When the gas-phase reaction SiCl3(CH2CH2CH3) + Si(OCH3)(OSiH3)3 → SiCl2(OCH3)(CH2CH2CH3) + SiCl(OSiH3)3 (second reactant: a molecular model of a methoxy group; surface modeled: silica) is calculated with r2SCAN-D4//ωB97X-D3(BJ) (remark: not checked against measurements), the heat of reaction ΔH at 298 K is -5.6 kJ mol⁻¹.